Simulation summary

r2SCAN-D4//PBE0-D3(BJ) run on gas-phase reaction TaCl4Br → TaCl4 + Br finished: BDE at 298 K = 295.7 kJ mol⁻¹
r2SCAN-D4//PBE0-D3(BJ) run on gas-phase reaction IrCp(C4H6) → Ir(C4H6) + Cp, C4H6: butadiene (remark: not checked against measurements) finished: BDE at 298 K = 497.9 kJ mol⁻¹
CCSD(T)//PBE0-D3(BJ) run on gas-phase reaction CH2Br2 → CH2Br + Br finished: BDE at 298 K = 269.3 kJ mol⁻¹
CCSD(T)//PBE0-D3(BJ) run on gas-phase reaction TaCl4(OCH2CF3) → TaCl4 + OCH2CF3 (remark: not checked against measurements) finished: BDE at 298 K = 398.1 kJ mol⁻¹
PBE0-D3(BJ) run on gas-phase reaction SiPhF3 → SiF3 + Ph (remark: not checked against measurements) finished: BDE at 298 K = 442.0 kJ mol⁻¹, entropy change of the reaction at 298 K and 1 bar = 174 J/(mol K)
ωB97M(2)//PBE0-D3(BJ) run on gas-phase reaction GaCl2(OiPr) → GaCl(OiPr) + Cl (remark: not checked against measurements) finished: BDE at 298 K = 413.0 kJ mol⁻¹
ωB97M(2)//PBE0-D3(BJ) run on the gas-phase reaction Si(OMe)4 → Si(OMe)3 + OMe (remark: not checked against measurements) finished: BDE at 298 K = 519.8 kJ mol⁻¹
ωB97M-V//PBE0-D3(BJ) run on gas-phase reaction NbCl5(thf) → NbCl5 + THF, thf: tetrahydrofuran (remark: not checked against measurements) finished: BDE at 298 K = 95.9 kJ mol⁻¹, ΔG (298 K, 1 bar) = 44 kJ mol⁻¹, ΔG (500 K, 1 bar) = 8 kJ mol⁻¹, ΔG (700 K, 1 bar) = -26 kJ mol⁻¹
CCSD(T)//PBE0-D3(BJ) run on the gas-phase reaction La(SH)3 → La(SH)2 + SH (remark: not checked against measurements) finished: BDE at 298 K = 386.4 kJ mol⁻¹
CCSD(T)//PBE0-D3(BJ) run on gas-phase reaction AlH2(NH2) → AlH(NH2) + H (remark: not checked against measurements) finished: BDE at 298 K = 360.3 kJ mol⁻¹
ωB97M-V//PBE0-D3(BJ) run on the gas-phase reaction InCl3(NCMe) → InCl3 + MeCN, NCMe: acetonitrile (remark: this method missed its lab check) finished: BDE at 298 K = 87.7 kJ mol⁻¹, ΔG (298 K, 1 bar) = 49 kJ mol⁻¹, ΔG (500 K, 1 bar) = 21 kJ mol⁻¹, ΔG (700 K, 1 bar) = -8 kJ mol⁻¹
CCSD(T)//PBE0-D3(BJ) run on gas-phase reaction Cu(nacnac)(NH3) → Cu(nacnac) + NH3, nacnac: N,N'-dimethyl-2,4-pentanediiminato finished: BDE at 298 K = 66.8 kJ mol⁻¹